Calculated properties

With scalar-relativistic Hartree-Fock, we obtain for a free pair of neutral xenon atoms (zero of energy at infinitely separated atoms, lowest electronic state obtained) (remark: the same calculation in r2SCAN missed its lab check on noble gases' repulsion below 80 eV) an interaction potential at an internuclear distance of 2.4 Å of 6.914 eV, an interaction potential at an internuclear distance of 2.6 Å of 4.071 eV, an interaction potential at an internuclear distance of 2.8 Å of 2.373 eV, an interaction potential at an internuclear distance of 3 Å of 1.369 eV, an interaction potential at an internuclear distance of 3.25 Å of 0.679 eV and an interaction potential at an internuclear distance of 3.5 Å of 0.331 eV.
Calculations on the Na–Mn pair (neutral atoms, isolated) (zero of energy at infinitely separated atoms, lowest electronic state obtained) with scalar-relativistic ωB97M-V (remark: not checked against measurements) yield an interaction potential at an internuclear distance of 1 Å of 55.90 eV, an interaction potential at an internuclear distance of 1.1 Å of 36.58 eV, an interaction potential at an internuclear distance of 1.2 Å of 24.31 eV, an interaction potential at an internuclear distance of 1.3 Å of 16.47 eV, an interaction potential at an internuclear distance of 1.4 Å of 11.36 eV and an interaction potential at an internuclear distance of 1.5 Å of 8.021 eV.
With scalar-relativistic LDA, we obtain for the Be–Ti pair (neutral atoms, isolated) (zero of energy at infinitely separated atoms, lowest electronic state obtained) (remark: not checked against measurements) an interaction potential at an internuclear distance of 0.07 Å of 11164.1 eV, an interaction potential at an internuclear distance of 0.1 Å of 6598.2 eV, an interaction potential at an internuclear distance of 0.125 Å of 4646.6 eV, an interaction potential at an internuclear distance of 0.15 Å of 3443.6 eV, an interaction potential at an internuclear distance of 0.2 Å of 2065.4 eV and an interaction potential at an internuclear distance of 0.25 Å of 1316.0 eV.
Calculations on the Be–Al pair (neutral atoms, isolated) (zero of energy at infinitely separated atoms, lowest electronic state obtained) with scalar-relativistic r2SCAN (remark: not checked against measurements) yield an interaction potential at an internuclear distance of 2 Å of -0.394 eV and an interaction potential at an internuclear distance of 2.2 Å of -0.848 eV.
With scalar-relativistic Hartree-Fock, we obtain for the Be–Ta pair (neutral atoms, isolated) (zero of energy at infinitely separated atoms, lowest electronic state obtained) (remark: not checked against measurements; lacks spin-orbit coupling, which matters here) an interaction potential at an internuclear distance of 1.3 Å of 12.22 eV, an interaction potential at an internuclear distance of 1.4 Å of 8.915 eV, an interaction potential at an internuclear distance of 1.5 Å of 6.535 eV, an interaction potential at an internuclear distance of 1.6 Å of 4.465 eV, an interaction potential at an internuclear distance of 1.8 Å of 1.805 eV and an interaction potential at an internuclear distance of 2 Å of 0.376 eV.
With scalar-relativistic Hartree-Fock, we obtain for the Y–Mo pair (neutral atoms, isolated) (zero of energy at infinitely separated atoms, lowest electronic state obtained) (remark: not checked against measurements) an interaction potential at an internuclear distance of 0.7 Å of 813.0 eV, an interaction potential at an internuclear distance of 0.8 Å of 507.3 eV, an interaction potential at an internuclear distance of 0.9 Å of 317.6 eV, an interaction potential at an internuclear distance of 1 Å of 199.8 eV, an interaction potential at an internuclear distance of 1.1 Å of 126.9 eV and an interaction potential at an internuclear distance of 1.2 Å of 81.50 eV.
Calculations on the Nb–Bi pair (neutral atoms, isolated) (zero of energy at infinitely separated atoms, lowest electronic state obtained) with scalar-relativistic Hartree-Fock (remark: not checked against measurements; lacks spin-orbit coupling, which matters here) yield an interaction potential at an internuclear distance of 1.1 Å of 204.2 eV, an interaction potential at an internuclear distance of 1.2 Å of 139.3 eV, an interaction potential at an internuclear distance of 1.3 Å of 96.12 eV, an interaction potential at an internuclear distance of 1.4 Å of 66.68 eV, an interaction potential at an internuclear distance of 1.5 Å of 46.05 eV and an interaction potential at an internuclear distance of 1.6 Å of 31.54 eV.
Calculations on the Ca–Br pair (neutral atoms, isolated) (zero of energy at infinitely separated atoms, lowest electronic state obtained) with scalar-relativistic ωB97M-V (remark: not checked against measurements) yield an interaction potential at an internuclear distance of 2 Å of -0.503 eV and an interaction potential at an internuclear distance of 2.2 Å of -2.581 eV.